Simulation summary

1. tetragonal rutile SnO$_2$, Y$_{Sn}$ center, charge 0, spin 1/2, about Cs symmetry, nucleus: Sn with 6 O at 2.06 to 2.08 Å, 3.63 Å from the atom with the most spin: DD-PBE0 on HSE06 geometries (remark: the isotropic part lacks core polarization) isotropic ¹¹⁹Sn hyperfine coupling constant A$_{iso}$ 13.4 MHz, axial component b of the tin-119 hyperfine tensor (A∥ = A$_{iso}$ + 2b) -0.46 MHz